rubidium gadolinium sulfide RbGdS₂ (R3̄m), (0001)-oriented surface, terminated by a half-occupied layer of Rb over S, from the bulk band edges
functional: r2SCAN+rVV10
VBM depth below vacuum: 1.9 eV

Rb₄B₉S₉ (P1̄), (010)-oriented surface, terminated by Rb₃S over S, from the bulk band edges
functional: HSE06
VBM depth below vacuum: 5.2 eV

W-Ga compound W₂Ga₅ (P4/mbm), (110)-oriented surface, terminated by WGa₂ over 2 Ga
functional: r2SCAN
surface energy: 1.5 J/m^2

calcium bismuth oxide CaBi₂O₅ (Cmcm), (021)-oriented surface, terminated by a half-occupied layer of O over Ca
functional: r2SCAN
change in distance of the outermost O atoms from the slab midplane on relaxation: -0.02 angstrom

Fe-Ga compound Fe₅Ga₃ (Cmmm), (110)-oriented surface, terminated by FeGa over FeGa and 2 Fe
functional: r2SCAN
E_vac − E_F: 4.4 eV

nickel gallium chromium sulfide NiGaCr₄S₈ (F4̄3m), (110)-oriented surface, terminated by S (out of CrS₂) over CrS (out of CrS₂), NiGaCr₂S₄ and CrS₂
functional: r2SCAN
change in distance of the outermost S atoms from the slab midplane on relaxation: 0.00 angstrom

MnPd4 (I4/m), (110) surface, ending in half a plane of Mn over Pd
functional: r2SCAN
change in distance of the outermost Mn atoms from the slab midplane on relaxation: -0.26 angstrom

zinc blende indium phosphide (F4̄3m), P-site N adjacent to In-site Zn
functional: HSE06
binding energy E_b for (N_P–Zn_In)⁻ formed from N_P⁰ + Zn_In⁻ (positive means attraction): -0.07 eV